First-principles data

Formula & Space group & Case & Method & Remark & ⁹¹Zr Fermi contact term A_iso [MHz] \\
\hline
monoclinic ZrO2 & P21/c, #14 & pair made of fluorine on the oxygen site and fluorine in an interstitial position, charge +1, spin 1/2, on the O site with 3 Zr at a mean 2.09 Å, about C1 symmetry, nucleus: Zr with 6 O at 2.05 to 2.29 Å and 2 F at 2.25 to 2.30 Å, 2.29 Å from the atom with the most spin & PBEsol on HSE06 geometries & the isotropic part is numerically unsure by about 3 MHz; the isotropic part lacks core polarization & 6.02 \\